DFT results

TiSiC2 (P6_3mc) by GGA-PBEsol (remark: without LO-TO splitting) → highest optical phonon frequency at Γ 790 1/cm